Simulation summary

When AgNiCuAl intermetallic in Pmmm is calculated with revTPSS, the mean density of states in a window of roughly ±0.2 eV centred on EF is 0.420 states/eV per atom and the average vF is 6.066 10⁵ m/s.
We ran RPA@r²SCAN on the ruthenium copper oxide RuCu₂O₅ in I4mm and found that its heat of formation is -0.59 eV/atom.
When C₁₂H₁₆Cl₂CuN₄O₈ in P1̄ is calculated with rVV10, the lowest zone-center optical phonon frequency (negative if imaginary) is 36.60 1/cm.
When CrPt3 in P63/mmc is calculated with MACE-MPA-0 (machine-learned potential), the lowest zone-center optical phonon frequency (negative if imaginary) is 53.68 1/cm.